rhombohedral NaNbO$_3$(11$\bar{2}$0) surface [R3c, no. 161], 5.4-Å-thick slab / LDA / mean NN distance 1.952 Å / slab thickness between the outermost nuclei 4.120 Å / minimum nearest-neighbour distance 1.776 Å
BaCdAsF(1 0 0) surface [P4/nmm, no. 129], 8.8-Å-thick slab / r2SCAN / mean NN distance 2.618 Å / slab thickness between the outermost nuclei 6.766 Å
zinc-blende CdTe [F-43m], (110) surface, 9.3 Å film / PBE / mean NN distance 2.816 Å / slab thickness between the outermost nuclei 7.503 Å / minimum nearest-neighbour distance 2.810 Å
ScP [P63/mmc], (11-20) surface, 3.7 Å film / PBEsol / mean NN distance 2.506 Å / slab thickness between the outermost nuclei 2.197 Å / minimum nearest-neighbour distance 2.505 Å
In$_5$N$_4$As(1 0 0) surface [Imm2, no. 44], 5.5-Å-thick slab / PBE / mean NN distance 2.180 Å / slab thickness between the outermost nuclei 4.938 Å / minimum nearest-neighbour distance 2.099 Å
SnO [Pmn2$_1$, no. 31], freestanding sheet, 1 monolayer / r2SCAN+rVV10 / mean NN distance 2.120 Å / vertical height h between the lowest and highest atoms 2.663 Å / a-axis length 3.338 Å / lattice parameter b 3.903 Å
MgZn$_2$S$_3$(0 1 0) surface [Cm, no. 8], 17.2-Å-thick slab / LDA / mean NN distance 2.291 Å / slab thickness between the outermost nuclei 15.57 Å / minimum nearest-neighbour distance 2.218 Å
PaC$_2$, slab cut parallel to the (001) plane, ≈9 Å thick, C → Si substitution at the outermost C sites / PBEsol / mean NN distance 1.922 Å / vertical height h between the lowest and highest atoms 8.996 Å / distance from a substituent to the closest unsubstituted atom of the slab 1.883 Å
RuIr(1 1 0) surface [P4/mmm, no. 123], 5.7-Å-thick slab / PBEsol / mean NN distance 2.622 Å / slab thickness between the outermost nuclei 3.653 Å / minimum nearest-neighbour distance 2.616 Å
AlGaN$_2$(11$\bar{2}$0) surface [P3m1, no. 156], 6.3-Å-thick slab / PBEsol / mean NN distance 1.846 Å / slab thickness between the outermost nuclei 4.841 Å / minimum nearest-neighbour distance 1.781 Å
MnFePt [P3m1], (11-20) surface, 6.4 Å film / LDA (remark: doubtful) / mean NN distance 2.307 Å / slab thickness between the outermost nuclei 5.311 Å / minimum nearest-neighbour distance 2.171 Å
HgZnSSe [R3m], (11-20) surface, 4.1 Å film / PBEsol / mean NN distance 2.341 Å / slab thickness between the outermost nuclei 2.490 Å / minimum nearest-neighbour distance 2.263 Å
In [I4/mmm], (110) surface, 4.9 Å film / PBE / mean NN distance 3.360 Å / slab thickness between the outermost nuclei 2.484 Å
YScN$_2$(1 1 0) surface [P4/mmm, no. 123], 11.7-Å-thick slab / PBEsol / mean NN distance 2.258 Å / slab thickness between the outermost nuclei 9.454 Å / minimum nearest-neighbour distance 2.140 Å
GaAlB$_2$N$_4$(11$\bar{2}$0) surface [P3m1, no. 156], 5.7-Å-thick slab / PBEsol / mean NN distance 1.551 Å / slab thickness between the outermost nuclei 4.777 Å / minimum nearest-neighbour distance 1.443 Å
VGeSn(0 1 0) surface [Fdd2, no. 43], 6.7-Å-thick slab / PBEsol (remark: doubtful) / mean NN distance 2.627 Å / slab thickness between the outermost nuclei 5.085 Å / minimum nearest-neighbour distance 2.505 Å
CrB4 [Immm], (110) surface, 7.2 Å film / LDA (remark: doubtful) / mean NN distance 1.754 Å / slab thickness between the outermost nuclei 5.505 Å / minimum nearest-neighbour distance 1.628 Å
HfZrP$_2$Cl$_2$ [Pm, no. 6], freestanding sheet, 2-layer slab / PBE+D3(BJ) / mean NN distance 2.560 Å / vertical height h between the lowest and highest atoms 9.048 Å / average interlayer distance d 5.984 Å
AuCuSn$_2$(11$\bar{2}$0) surface [P$\bar{6}$m2, no. 187], 8.5-Å-thick slab / PBEsol / mean NN distance 2.616 Å / slab thickness between the outermost nuclei 6.523 Å / minimum nearest-neighbour distance 2.434 Å
TiIrO$_4$(1 0 0) surface [Cmmm, no. 65], 9.6-Å-thick slab / PBEsol / mean NN distance 1.919 Å / slab thickness between the outermost nuclei 8.779 Å / minimum nearest-neighbour distance 1.843 Å
wurtzite ZnS(10$\bar{1}$0) surface [P6$_3$mc, no. 186], 13.0-Å-thick slab / LDA / mean NN distance 2.248 Å / slab thickness between the outermost nuclei 11.09 Å / minimum nearest-neighbour distance 2.171 Å
HfNi2Si2 [I4/mmm], (100) surface, 7.4 Å film / PBEsol / mean NN distance 2.336 Å / slab thickness between the outermost nuclei 6.014 Å / minimum nearest-neighbour distance 2.210 Å
NiCu2Al [R-3m], (11-20) surface, 7.8 Å film / PBEsol / mean NN distance 2.429 Å / slab thickness between the outermost nuclei 7.141 Å / minimum nearest-neighbour distance 2.312 Å
2H-WTe2 [P63/mmc], sheet, 4 layers / rev-vdW-DF2 / mean NN distance 2.736 Å / vertical height h between the lowest and highest atoms 24.78 Å / average interlayer distance d 7.047 Å
BaCdSbF(1 0 0) surface [P4/nmm, no. 129], 9.1-Å-thick slab / r2SCAN / mean NN distance 2.704 Å / slab thickness between the outermost nuclei 7.213 Å / minimum nearest-neighbour distance 2.506 Å
chalcopyrite AgAlSe$_2$(1 1 0) surface, 6.4-Å-thick slab / PBE / mean NN distance 2.424 Å / slab thickness between the outermost nuclei 5.080 Å / minimum nearest-neighbour distance 2.318 Å
GeSiCSn [R3m], (11-20) surface, 5.7 Å film / PBE / mean NN distance 2.063 Å / slab thickness between the outermost nuclei 4.751 Å / minimum nearest-neighbour distance 1.777 Å
wurtzite CdS(11$\bar{2}$0) surface [P6$_3$mc, no. 186], 6.2-Å-thick slab / PBEsol / mean NN distance 2.471 Å / slab thickness between the outermost nuclei 4.397 Å / minimum nearest-neighbour distance 2.442 Å
TaMoCo2 [Pmmm], (110) surface, 6.5 Å film / PBEsol / mean NN distance 2.525 Å / slab thickness between the outermost nuclei 4.389 Å / minimum nearest-neighbour distance 2.507 Å
GeSb2S2Te2 [R3m], sheet, 2 layers / rev-vdW-DF2 / mean NN distance 2.798 Å / vertical height h between the lowest and highest atoms 23.45 Å / average interlayer distance d 13.08 Å
rhombohedral GeSe [R3m, no. 160], freestanding sheet, 2-layer slab / rev-vdW-DF2 / mean NN distance 2.565 Å / vertical height h between the lowest and highest atoms 5.916 Å / average interlayer distance d 4.475 Å
TaGe$_2$(0001) surface [P6$_2$22, no. 180], 6.7-Å-thick slab / PBEsol / mean NN distance 2.657 Å / slab thickness between the outermost nuclei 4.807 Å / minimum nearest-neighbour distance 2.571 Å